DFT results

SevenNet-0 (machine-learned potential) gives Cu3In3TiV (#99) (remark: doubtful: it relaxed to a cell whose proportions differ from the given one's by over 8%) an elastic constant C44 of 16.96 GPa, a Poisson's ratio (Hill average) of 0.405, a longitudinal speed of sound in a polycrystal of 3.863 km/s, a transverse speed of sound in a polycrystal of 1.546 km/s and an elastic Debye temperature of 204.8 K.

MACE-MPA-0 (machine-learned potential) gives Co8Ta2TiW (#156) an elastic constant C44 of 60.71 GPa, a Poisson's ratio (Hill average) of 0.345, a longitudinal speed of sound in a polycrystal of 5.128 km/s, a transverse speed of sound in a polycrystal of 2.496 km/s and an elastic Debye temperature of 359.7 K.

Stillinger-Weber (force field) predicts that Cd2HgS3 (#156) has an elastic constant C44 of 32.01 GPa, a Poisson's ratio (Hill average) of 0.266, a longitudinal speed of sound in a polycrystal of 4.365 km/s, a transverse speed of sound in a polycrystal of 2.464 km/s and an elastic Debye temperature of 279.3 K.

SevenNet-0 (machine-learned potential) predicts that LuZnTlC2 (P-4m2) has an elastic constant C44 of 22.69 GPa.